Relaxed structures from a DFT study of interstitial H near the interface of amorphous SiO2 on β-Ga2O3(010)

They can include metastable forms and reference structures, such as a clean host or a free molecule. Learned potentials proposed many of the starting structures, and made any amorphous part.

A periodic cell (Ga64HO176Si40, charge -1), relaxed in r2SCAN:
281
Lattice="12.2476 0 0 -2.7362 11.2917 0 0 0 24.9266" pbc="T T T"
O 1.186 3.138 0.274
O 8.676 5.105 0.28
Ga 2.822 5.717 0.375
Ga 9.825 6.658 0.428
O 9.937 2.704 0.468
Ga 6.7 5.269 0.494
O 7.923 10.54 0.561
O 5.377 4.076 0.702
Ga 0.096 4.549 0.721
O 6.121 1.292 0.827
O 4.753 7.188 0.817
O 8.449 8.042 0.753
O 3.878 9.719 0.784
Ga 4.152 0.712 0.92
O 2.205 0.636 1.024
O 0.602 8.886 0.994
Ga 5.534 10.284 1.031
Ga -2.216 11.207 0.998
O 0.966 6.064 1.058
O -1.549 6.783 2.031
Ga 0.533 7.47 2.186
O -2.204 9.783 2.211
O -0.015 1.184 2.309
O 3.807 2.111 2.303
Ga 4.466 3.857 2.254
O -0.792 4.052 2.286
O 6.905 5.895 2.279
Ga 2.904 9.421 2.26
Ga 7.094 1.502 2.427
Ga 1.873 1.793 2.436
O 7.824 3.192 2.39
Ga 9.713 3.344 2.447
O 3.16 5.098 2.351
Ga 5.634 7.243 2.398
O 6.375 8.978 2.356
O 1.81 10.899 2.442
O 8.387 0.185 2.504
Ga 8.316 9.055 2.482
O 2.379 7.731 2.646
Ga 7.235 4.581 3.74
Ga 9.892 6.542 3.682
Ga -1.065 9.918 3.709
Ga 11.246 0.874 3.802
O 5.432 3.957 3.844
Ga 0.283 4.283 3.791
O 9.22 4.794 3.774
Ga 2.872 6.289 3.801
O -0.002 8.454 3.782
O 2.294 0.393 3.892
O 9.978 2.195 3.885
O 1.545 2.949 3.853
O 0.885 5.997 3.93
O 4.736 6.92 3.927
O 8.599 7.858 3.861
O 4.004 9.645 3.854
O 7.854 10.42 3.895
Ga 4.309 0.64 3.964
O 6.119 1.278 3.95
Ga 5.818 10.22 3.953
Ga 1.797 1.69 5.347
O -0.704 3.987 5.323
O 7.013 5.685 5.345
O -1.456 6.689 5.294
Ga 0.393 7.312 5.326
O -2.044 9.702 5.306
O -0.032 1.079 5.362
O 3.784 1.962 5.388
O 7.747 3.17 5.379
Ga 9.708 3.414 5.375
Ga 4.403 3.746 5.379
O 3.171 5.1 5.374
Ga 5.776 7.037 5.425
O 6.364 8.825 5.389
Ga 8.372 9.076 5.379
Ga 3.001 9.331 5.353
O 1.748 10.691 5.439
O 8.372 0.065 5.475
Ga 7.144 1.424 5.46
O 2.367 7.593 5.459
O 9.958 2.161 6.841
O 1.569 2.856 6.841
Ga 0.333 4.211 6.816
Ga 7.219 4.466 6.85
O 9.226 4.695 6.84
Ga 9.789 6.47 6.818
O 8.587 7.859 6.84
Ga -1.044 9.842 6.847
O 2.304 0.33 6.908
Ga 11.206 0.835 6.873
O 6.091 1.163 6.949
O 0.901 5.959 6.915
Ga 2.917 6.25 6.893
O 0.119 8.439 6.903
O 3.975 9.542 6.924
Ga 5.824 10.1 6.914
O 7.854 10.371 6.9
Ga 4.276 0.578 6.954
O 5.375 3.886 6.956
O 4.788 6.834 6.957
Ga 1.795 1.653 8.3
O 7.735 3.057 8.35
Ga 9.742 3.306 8.326
O -0.67 3.912 8.323
Ga 8.352 9.046 8.338
O 8.331 0.02 8.432
O -0.01 0.969 8.401
O 3.148 5.058 8.432
O 7.101 5.649 8.387
O -1.488 6.601 8.39
Ga 0.358 7.208 8.415
O 2.346 7.562 8.429
O 6.344 8.792 8.41
Ga 2.957 9.317 8.445
O -2.05 9.608 8.388
Ga 7.062 1.338 8.493
O 3.771 1.946 8.486
Ga 5.83 6.979 8.484
O 1.721 10.685 8.512
Ga 4.436 3.749 8.583
O 10.079 2.067 9.848
O 1.463 2.74 9.822
Ga 0.296 4.149 9.841
O 9.326 4.54 9.763
O 8.53 7.774 9.767
Ga 11.264 0.722 9.948
Ga 7.357 4.338 9.871
O 0.896 5.869 9.937
Ga 2.891 6.28 9.925
Ga 9.731 6.363 9.893
Ga -1.075 9.675 9.942
Ga 5.804 10.105 9.859
O 7.827 10.327 9.899
O 2.27 0.158 9.987
Ga 4.213 0.627 10.007
O 6.029 1.167 10.02
O 4.785 6.877 9.976
O -0.072 8.184 10.029
O 3.95 9.589 9.972
O 5.506 4.09 10.072
Ga 1.771 1.607 11.272
O 7.854 3.095 11.252
Ga 9.731 3.192 11.3
O 3.472 5.06 11.327
Ga 5.297 5.742 11.341
O 2.394 7.533 11.317
Ga 8.129 8.744 11.294
O 3.615 1.833 11.429
O -0.631 3.792 11.429
O 7.227 5.706 11.387
O 9.921 9.552 11.403
O 8.181 0.11 11.495
O 6.296 9.124 11.511
O 0.06 0.802 11.611
Ga 7.003 1.537 11.557
Ga 0.599 7.131 11.635
Ga 3.076 9.183 11.566
O 9.853 6.129 11.706
O 1.623 10.377 11.784
Ga 3.467 3.498 12.143
Si 8.408 6.229 12.471
Si -2.244 10.744 12.498
O 1.663 3.139 12.551
Si 5.562 10.155 12.577
O -0.008 8.479 12.731
Si 0.317 4.111 12.773
O 0.608 5.663 12.776
O 8.143 7.763 12.83
O 9.819 2.309 12.897
O -0.699 11.05 12.875
O 5.921 1.537 12.983
O 4.144 9.561 12.982
Si 0.563 9.941 12.972
O 5.066 6.299 13.091
O 4.626 3.775 13.692
O 9.051 10.422 13.72
O 8.476 5.289 13.782
O 6.443 10.62 13.829
O -0.368 3.453 14.078
Si 5.737 2.548 14.174
Si 10.537 2.561 14.299
Si 4.555 5.417 14.294
O 1.094 10.018 14.504
O 7.09 3.256 14.607
Si 7.797 10.873 14.66
O 3.016 5.543 14.819
O 10.804 1.125 15.022
Si 8.297 4.253 14.996
O 9.613 3.408 15.314
O 5.043 1.825 15.417
O 5.563 5.496 15.528
O 1.314 7.535 15.595
Si 1.284 9.155 15.855
O 7.704 9.959 15.972
Si 2.332 6.349 16.068
O 7.948 4.993 16.383
O 7.115 7.44 16.41
O 2.699 9.572 16.513
Si 6.661 5.923 16.631
O 5.208 9.227 16.616
O 3.597 7.103 16.763
Si 6.779 8.952 16.824
Si 4.61 2.057 16.939
O 3.085 1.546 17.043
O 0.177 9.546 16.974
O 1.59 5.309 17.1
Si 3.829 8.654 17.2
O 4.701 3.626 17.348
O 5.557 1.241 17.967
O 6.109 5.659 18.134
O 0.796 1.94 18.306
O 10.514 2.236 18.385
O 7.023 9.11 18.396
Si 2.318 1.454 18.46
O 7.949 2.124 18.498
O 8.759 11.053 18.459
Si 1.042 5.54 18.635
Si 0.008 9.737 18.577
Si 5.245 4.41 18.676
O -0.565 5.446 18.769
O 3.707 8.641 18.819
Si 11.71 1.301 18.92
O 1.553 7.034 18.93
O -1.156 8.716 19.007
O -0.446 11.23 18.967
Si 6.497 1.827 19.154
Si 9.242 2.749 19.237
O 9.367 4.348 19.399
Si 7.86 10.046 19.379
O 3.088 2.416 19.5
O 1.346 9.502 19.458
O 6.014 3.32 19.596
O 4.041 4.918 19.614
Si 2.352 8.243 19.633
O 1.559 4.511 19.786
Si 10.533 5.345 19.914
O 9.803 6.756 20.112
Si 2.967 3.86 20.235
Si 10.161 8.309 20.247
O 8.783 9.111 20.283
O 6.464 0.81 20.391
O 6.912 10.889 20.375
O 11.647 1.259 20.556
O 9.227 2.149 20.739
O 2.645 7.789 21.14
Si 10.162 0.912 21.21
O -1.035 4.958 21.351
O -1.348 8.664 21.633
Si 5.748 0.421 21.798
O 4.281 1.101 21.812
O 3.242 3.563 21.8
O 3.102 10.127 21.984
Si 2.876 8.617 22.518
Si 3.492 2.205 22.698
O 10.093 0.686 22.755
Si 11.1 4.271 22.804
O -0.111 3.033 22.857
O 9.55 3.772 22.945
O 6.588 1.071 22.996
O 2.037 1.614 23.069
O 4.2 7.966 23.203
Si -1.845 8.731 23.161
O 8.85 9.301 23.311
O 1.545 8.516 23.425
O 10.357 7.266 23.772
Si 0.817 2.216 23.912
O 6.402 6.389 23.974
O -0.854 9.723 23.96
O 4.231 2.461 24.116
O -0.978 5.009 24.246
O 7.537 3.001 24.341
Si 5.329 7.561 24.275
Si 7.084 1.439 24.443
Si 8.991 3.678 24.444
O 6.29 8.969 24.384
O 1.484 10.916 24.398
O -0.088 0.955 24.458
Ga 10.259 0.951 24.514
Si 0.728 9.504 24.46
H 4.688 3.26 24.556
Si 7.904 9.139 24.59
O 8.409 0.533 24.81

A periodic cell (Ga64HO176Si40, charge +1), relaxed in HSE06:
281
Lattice="12.2476 0 0 -2.7362 11.2917 0 0 0 24.9266" pbc="T T T"
O 1.235 3.144 0.133
O 8.733 5.144 0.326
O 9.936 2.727 0.458
Ga 6.683 5.042 0.466
Ga 9.788 6.725 0.451
O 7.62 10.494 0.51
Ga 0.202 4.559 0.601
O 5.141 4.124 0.669
O 6.094 1.364 0.844
O 4.582 7.036 0.764
O 8.411 8.06 0.764
O 3.981 9.649 0.812
Ga 4.146 0.755 0.899
O 1.11 6.126 0.871
O 2.231 0.685 1.032
O 0.57 8.84 0.977
Ga 5.596 10.359 1.011
Ga -2.14 11.221 1.009
Ga 2.867 6.422 1.208
O -1.496 6.815 2.028
O -0.711 4.123 2.19
O 6.83 5.804 2.209
Ga 0.402 7.477 2.192
O -2.227 9.791 2.182
O 0.016 1.171 2.322
Ga 4.446 3.829 2.299
O 6.342 8.916 2.339
Ga 2.949 9.509 2.269
Ga 7.103 1.518 2.443
O 3.796 2.111 2.352
O 7.828 3.204 2.376
Ga 9.752 3.403 2.403
Ga 5.66 7.196 2.377
O 1.815 10.923 2.433
O 8.358 0.174 2.523
Ga 1.885 1.758 2.508
O 3.17 5.139 2.48
O 2.433 7.709 2.506
Ga 8.279 9.072 2.481
O 9.234 4.825 3.697
Ga 9.894 6.56 3.686
Ga -1.09 9.925 3.717
Ga 11.238 0.88 3.793
O 10.027 2.252 3.831
Ga 0.288 4.297 3.758
Ga 7.242 4.544 3.758
O 0.883 6.045 3.835
O 8.608 7.87 3.835
O 0.032 8.493 3.774
O 2.294 0.384 3.9
O 1.548 2.968 3.864
O 5.411 3.965 3.861
O 4.732 6.924 3.908
O 3.972 9.626 3.865
O 7.829 10.426 3.855
Ga 4.316 0.654 3.981
O 6.123 1.288 3.956
Ga 2.874 6.318 4.009
Ga 5.795 10.2 3.967
O -0.04 1.075 5.346
O 7.764 3.176 5.335
O -0.691 4.03 5.29
O 7.006 5.678 5.319
O -1.453 6.709 5.281
Ga 0.374 7.33 5.348
O -2.051 9.697 5.298
Ga 1.791 1.689 5.379
O 3.77 1.97 5.382
Ga 9.73 3.416 5.37
Ga 4.408 3.733 5.417
O 3.171 5.096 5.44
Ga 5.78 7.036 5.427
O 2.358 7.612 5.405
O 6.359 8.82 5.361
Ga 8.36 9.079 5.385
Ga 2.99 9.366 5.391
O 1.75 10.717 5.45
O 8.345 0.05 5.471
Ga 7.143 1.433 5.475
O 9.98 2.175 6.817
O 1.55 2.854 6.847
Ga 0.33 4.218 6.811
O 9.229 4.707 6.795
Ga 9.789 6.479 6.819
O 8.589 7.867 6.827
O 2.301 0.332 6.899
Ga 11.21 0.832 6.87
Ga 7.232 4.473 6.859
O 0.909 5.972 6.875
O 0.12 8.449 6.895
O 3.969 9.532 6.935
Ga -1.053 9.847 6.855
Ga 5.817 10.106 6.935
O 7.843 10.373 6.871
Ga 4.275 0.584 6.994
O 6.09 1.176 6.954
O 5.386 3.889 6.965
Ga 2.925 6.238 6.982
O 4.788 6.833 6.951
Ga 1.794 1.649 8.318
O 7.749 3.058 8.316
Ga 9.75 3.299 8.329
O -0.671 3.931 8.309
Ga 8.342 9.053 8.345
O 8.309 0.02 8.433
O -0.009 0.959 8.385
O 7.106 5.658 8.369
O -1.489 6.608 8.378
Ga 0.358 7.208 8.429
O 2.35 7.555 8.412
O 6.335 8.793 8.392
O -2.054 9.605 8.382
Ga 7.052 1.35 8.509
O 3.766 1.943 8.479
O 3.16 5.043 8.46
Ga 5.829 6.979 8.495
Ga 2.96 9.314 8.472
O 1.732 10.686 8.523
Ga 4.45 3.735 8.606
O 9.326 4.544 9.738
O 10.104 2.073 9.831
O 1.436 2.732 9.82
Ga 0.282 4.149 9.844
O 8.524 7.777 9.758
Ga 11.272 0.714 9.939
Ga 7.377 4.341 9.871
O 0.903 5.865 9.909
Ga 9.72 6.364 9.88
Ga -1.085 9.675 9.947
Ga 5.806 10.119 9.873
O 7.819 10.333 9.857
O 2.267 0.158 9.976
Ga 4.207 0.61 10.049
O 6.019 1.171 10.028
Ga 2.895 6.253 9.972
O 4.789 6.851 9.983
O -0.075 8.189 10.018
O 3.957 9.573 9.983
O 5.535 4.09 10.057
O 7.875 3.067 11.212
Ga 1.758 1.613 11.278
Ga 9.739 3.163 11.306
O 3.5 5.025 11.332
O 2.382 7.535 11.308
Ga 8.133 8.719 11.305
O 3.593 1.846 11.425
O -0.645 3.8 11.425
Ga 5.316 5.719 11.355
O 7.246 5.688 11.381
O 9.9 9.561 11.391
O 8.162 0.105 11.494
O 6.32 9.149 11.51
O 0.052 0.796 11.593
Ga 6.994 1.539 11.573
Ga 0.589 7.144 11.642
Ga 3.081 9.178 11.583
O 9.861 6.145 11.683
O 1.624 10.38 11.777
Ga 3.445 3.489 12.203
O 1.636 3.141 12.55
Si 8.428 6.213 12.467
Si -2.256 10.747 12.493
Si 5.57 10.16 12.583
O -0.028 8.503 12.699
Si 0.296 4.117 12.776
O 0.599 5.663 12.75
O 8.141 7.739 12.828
O -0.709 11.063 12.847
O 9.826 2.301 12.903
O 5.91 1.557 12.99
O 4.162 9.544 12.98
Si 0.549 9.955 12.962
O 5.093 6.248 13.107
O 4.596 3.751 13.736
O 9.046 10.423 13.713
O 8.523 5.265 13.762
O 6.447 10.64 13.823
O -0.389 3.472 14.08
Si 5.738 2.546 14.201
Si 10.533 2.558 14.31
Si 4.552 5.4 14.319
O 1.064 10.019 14.491
O 7.083 3.285 14.588
Si 7.798 10.874 14.663
O 3.006 5.555 14.801
O 10.819 1.123 15.023
Si 8.302 4.257 14.993
O 9.598 3.387 15.323
O 5.091 1.807 15.454
O 5.533 5.469 15.569
O 1.293 7.533 15.568
Si 1.248 9.147 15.837
Si 2.321 6.361 16.046
O 7.693 9.943 15.958
O 7.95 5.015 16.365
O 7.06 7.434 16.422
O 2.656 9.583 16.492
Si 6.647 5.91 16.65
O 5.178 9.254 16.564
O 3.578 7.128 16.732
Si 6.74 8.955 16.8
Si 4.638 2.02 16.971
O 0.128 9.51 16.95
O 3.111 1.513 17.053
O 1.599 5.317 17.084
Si 3.806 8.679 17.155
O 4.72 3.581 17.399
O 5.573 1.197 18.003
O 6.128 5.615 18.159
O 0.798 1.904 18.289
Si 2.316 1.417 18.45
O 10.525 2.176 18.384
O 6.957 9.122 18.374
O 7.972 2.054 18.526
Si -0.033 9.708 18.55
O 8.768 10.996 18.459
Si 1.064 5.523 18.619
Si 5.281 4.363 18.715
O -0.541 5.428 18.753
O 3.695 8.664 18.776
Si 11.725 1.243 18.906
O -0.48 11.196 18.95
O 1.577 7.006 18.952
O -1.177 8.683 19.014
Si 6.52 1.78 19.178
Si 9.266 2.706 19.232
O 9.39 4.307 19.365
O 1.318 9.491 19.411
Si 7.838 10.005 19.358
O 3.079 2.359 19.516
O 6.06 3.274 19.626
Si 2.346 8.261 19.582
O 4.085 4.849 19.679
O 1.588 4.485 19.76
Si 10.552 5.302 19.88
O 9.832 6.704 20.145
Si 2.97 3.806 20.234
Si 10.131 8.27 20.239
O 8.726 9.02 20.247
O 6.47 0.769 20.429
O 6.915 10.859 20.369
O 11.669 1.197 20.545
O 9.273 2.136 20.749
O 2.648 7.891 21.11
Si 10.184 0.874 21.188
O -1.012 4.873 21.307
O -1.412 8.673 21.638
Si 5.775 0.432 21.845
O 4.262 1.006 21.844
O 3.193 3.485 21.817
O 3.232 10.162 22.176
Si 2.864 8.63 22.517
O 10.093 0.626 22.735
Si 3.424 2.106 22.677
O -0.218 2.904 22.844
Si 11.095 4.218 22.756
O 6.537 1.263 23
O 1.965 1.501 23.018
O 9.521 3.798 22.951
O 4.073 7.769 23.221
Si -1.868 8.747 23.166
O 1.531 8.512 23.424
O 8.83 9.311 23.358
O 10.373 7.296 23.814
Si 0.775 2.144 23.868
O 6.304 6.202 23.999
O -0.866 9.741 23.96
O 4.109 2.373 24.138
O -0.901 4.997 24.16
Si 5.282 7.413 24.197
O 6.242 8.763 24.281
O 7.493 3.162 24.442
O 1.5 10.877 24.45
O -0.127 0.906 24.517
Ga 10.215 0.956 24.468
Si 7.038 1.567 24.455
Si 9.024 3.739 24.459
Si 0.707 9.494 24.455
H 4.504 3.204 24.551
Si 7.812 9.091 24.56
O 8.347 0.655 24.801

A periodic cell (Ga64HO176Si40, net moment 1 μB), relaxed in HSE06:
281
Lattice="12.2476 0 0 -2.7362 11.2917 0 0 0 24.9266" pbc="T T T"
H 4.807 3.455 0.004
O 1.181 3.134 0.176
O 8.76 5.158 0.319
O 9.951 2.729 0.458
Ga 6.746 5.101 0.456
Ga 9.794 6.755 0.5
O 7.65 10.508 0.516
Ga 0.113 4.529 0.633
O 5.21 4.1 0.714
Ga 4.14 0.868 0.776
O 6.127 1.386 0.836
O 4.76 7.115 0.788
O 8.411 8.075 0.776
O 4 9.696 0.781
Ga 2.783 6.338 0.922
O 2.224 0.693 1.022
O 0.544 8.869 0.983
Ga 5.614 10.374 1.016
Ga -2.148 11.233 1.019
O 0.899 6.083 1.051
O -1.555 6.851 2.093
O -0.776 4.097 2.237
O 6.84 5.789 2.22
Ga 0.409 7.493 2.2
Ga 2.916 9.496 2.197
O -2.227 9.803 2.193
O 0.004 1.183 2.325
O 3.783 2.143 2.345
Ga 4.381 3.871 2.342
Ga 7.098 1.511 2.435
O 7.826 3.205 2.39
Ga 9.726 3.381 2.433
O 3.15 5.184 2.417
Ga 5.678 7.223 2.374
O 2.437 7.686 2.416
O 6.366 8.958 2.371
O 1.835 10.969 2.365
O 8.382 0.198 2.525
Ga 1.878 1.783 2.48
Ga 8.286 9.086 2.498
Ga 9.859 6.561 3.725
Ga -1.079 9.938 3.715
Ga 11.237 0.892 3.803
Ga 0.279 4.325 3.76
Ga 7.231 4.553 3.76
O 9.216 4.817 3.755
O 0.05 8.516 3.784
O 3.959 9.639 3.824
O 2.291 0.404 3.887
Ga 4.315 0.658 3.92
O 6.117 1.31 3.95
O 10 2.238 3.866
O 1.536 2.984 3.85
O 5.401 3.981 3.864
O 0.878 6.056 3.897
Ga 2.872 6.367 3.905
O 4.749 6.942 3.902
O 8.578 7.879 3.863
O 7.841 10.44 3.886
Ga 5.784 10.205 3.952
O -0.7 4.038 5.298
O 6.998 5.691 5.33
O -1.462 6.73 5.303
Ga 0.381 7.339 5.343
O -2.048 9.71 5.299
O -0.034 1.093 5.354
Ga 1.793 1.713 5.355
O 3.768 1.985 5.377
O 7.749 3.188 5.359
Ga 9.718 3.438 5.373
Ga 4.389 3.759 5.416
O 3.175 5.134 5.4
Ga 5.771 7.05 5.422
O 2.367 7.63 5.393
O 6.347 8.839 5.381
Ga 8.355 9.102 5.389
Ga 2.989 9.383 5.354
O 1.746 10.736 5.416
O 8.332 0.058 5.464
Ga 7.136 1.443 5.464
O 9.971 2.189 6.825
O 1.552 2.878 6.836
Ga 0.326 4.239 6.806
O 9.224 4.722 6.818
Ga 9.783 6.497 6.833
O 8.583 7.886 6.838
O 2.298 0.35 6.897
Ga 4.27 0.603 6.944
Ga 11.206 0.85 6.868
O 6.083 1.193 6.947
Ga 7.222 4.486 6.856
O 0.907 5.989 6.891
Ga 2.922 6.265 6.937
O 0.121 8.464 6.898
O 3.956 9.552 6.918
Ga -1.052 9.862 6.851
Ga 5.807 10.113 6.921
O 7.841 10.392 6.883
O 5.375 3.906 6.965
O 4.787 6.852 6.954
Ga 1.785 1.674 8.296
O 7.741 3.071 8.328
Ga 9.746 3.319 8.326
O -0.671 3.943 8.31
Ga 8.341 9.071 8.345
O 8.303 0.028 8.428
O -0.011 0.977 8.387
O 3.154 5.071 8.443
O 7.098 5.666 8.378
O -1.491 6.622 8.393
Ga 0.359 7.225 8.424
O 2.348 7.575 8.411
O 6.33 8.807 8.4
O -2.052 9.621 8.384
Ga 7.05 1.36 8.497
O 3.758 1.971 8.475
Ga 5.825 6.993 8.492
Ga 2.95 9.336 8.454
O 1.728 10.715 8.497
Ga 4.441 3.765 8.598
O 9.322 4.552 9.75
O 10.1 2.084 9.833
O 1.438 2.745 9.815
Ga 0.284 4.162 9.842
O 8.522 7.789 9.76
Ga 11.271 0.728 9.939
Ga 7.366 4.348 9.87
O 0.898 5.879 9.919
Ga 9.714 6.374 9.888
Ga -1.078 9.687 9.945
Ga 5.794 10.123 9.864
O 7.818 10.345 9.867
O 2.272 0.168 9.979
Ga 4.199 0.664 9.989
O 6.016 1.186 10.019
Ga 2.893 6.277 9.95
O 4.788 6.867 9.983
O -0.064 8.205 10.019
O 3.941 9.589 9.977
O 5.523 4.101 10.061
O 7.863 3.079 11.221
Ga 1.763 1.618 11.266
Ga 9.731 3.179 11.3
O 3.489 5.04 11.324
O 2.387 7.537 11.311
Ga 8.13 8.738 11.3
O 3.599 1.854 11.416
O -0.642 3.805 11.425
Ga 5.304 5.733 11.352
O 7.235 5.699 11.385
O 9.904 9.568 11.39
O 8.152 0.114 11.494
O 6.313 9.157 11.504
O 0.062 0.802 11.595
Ga 6.984 1.547 11.568
Ga 0.595 7.141 11.639
Ga 3.07 9.187 11.581
O 9.849 6.148 11.692
O 1.617 10.36 11.817
Ga 3.448 3.499 12.184
O 1.642 3.141 12.546
Si 8.414 6.226 12.469
Si -2.251 10.751 12.494
Si 5.562 10.166 12.578
O -0.042 8.479 12.715
Si 0.301 4.116 12.773
O 0.605 5.662 12.755
O 8.133 7.755 12.825
O 9.822 2.315 12.898
O -0.709 11.047 12.87
O 5.91 1.556 12.996
O 4.16 9.543 12.978
Si 0.542 9.929 12.983
O 5.082 6.255 13.11
O 4.596 3.755 13.725
O 9.037 10.431 13.705
O 8.5 5.282 13.769
O 6.439 10.644 13.82
O -0.382 3.467 14.078
Si 5.734 2.55 14.202
Si 10.531 2.565 14.304
Si 4.55 5.398 14.319
O 1.05 9.984 14.517
O 7.084 3.281 14.592
Si 7.791 10.88 14.657
O 3.01 5.552 14.819
O 10.806 1.129 15.019
Si 8.296 4.264 14.993
O 9.601 3.404 15.315
O 5.076 1.825 15.459
O 5.535 5.45 15.566
O 1.299 7.509 15.623
Si 1.251 9.128 15.869
O 7.693 9.947 15.953
Si 2.347 6.347 16.083
O 7.947 5.016 16.369
O 7.042 7.432 16.393
O 2.664 9.572 16.508
Si 6.64 5.908 16.648
O 5.188 9.274 16.599
O 3.61 7.129 16.743
Si 6.751 8.953 16.8
Si 4.643 2.028 16.985
O 0.138 9.505 16.981
O 3.122 1.513 17.089
O 1.663 5.29 17.13
Si 3.819 8.68 17.179
O 4.726 3.586 17.42
O 5.59 1.198 17.998
O 6.127 5.625 18.16
O 0.829 1.893 18.335
O 10.551 2.108 18.373
O 7.01 9.085 18.369
Si 2.35 1.415 18.501
O 7.997 2.004 18.513
O 8.826 10.95 18.479
Si -0.016 9.698 18.583
Si 5.304 4.361 18.734
Si 1.119 5.493 18.667
O -0.489 5.38 18.76
O 3.708 8.658 18.797
Si 11.759 1.203 18.925
O 1.606 6.988 18.983
O -1.166 8.672 19.03
O -0.449 11.188 18.988
Si 6.544 1.764 19.178
Si 9.293 2.655 19.214
O 9.428 4.257 19.323
O 1.334 9.471 19.438
Si 7.876 9.966 19.368
O 3.12 2.352 19.56
O 6.121 3.274 19.61
Si 2.369 8.248 19.62
O 4.132 4.831 19.73
O 1.643 4.474 19.822
Si 10.577 5.258 19.858
O 9.843 6.659 20.091
Si 10.147 8.221 20.246
Si 3.024 3.788 20.313
O 8.744 8.977 20.271
O 6.472 0.761 20.428
O 6.938 10.827 20.357
O 11.686 1.162 20.559
O 9.293 2.101 20.735
O 2.679 7.883 21.14
Si 10.197 0.838 21.192
O -1.015 4.837 21.295
O -1.388 8.579 21.645
Si 5.796 0.432 21.864
O 4.295 1.02 21.89
O 3.261 3.473 21.885
O 3.259 10.16 22.176
Si 2.922 8.624 22.55
O 10.1 0.589 22.734
Si 11.091 4.171 22.74
Si 3.492 2.105 22.799
O -0.199 2.876 22.831
O 9.516 3.744 22.927
O 6.6 1.269 22.986
O 1.999 1.519 23.057
O 4.164 7.796 23.204
Si -1.814 8.728 23.18
O 8.897 9.316 23.372
O 1.59 8.497 23.456
Si 0.789 2.141 23.884
O 10.431 7.302 23.878
O -0.801 9.75 23.902
O 6.352 6.19 23.959
O -0.946 4.946 24.144
O 4.16 2.357 24.246
Si 5.352 7.428 24.21
O 6.311 8.786 24.216
O 1.543 10.869 24.439
O -0.121 0.894 24.506
Ga 10.229 0.962 24.465
Si 7.067 1.586 24.451
O 7.512 3.188 24.45
Si 9.055 3.749 24.454
Si 0.746 9.495 24.457
Si 7.852 9.113 24.556
O 8.375 0.674 24.805
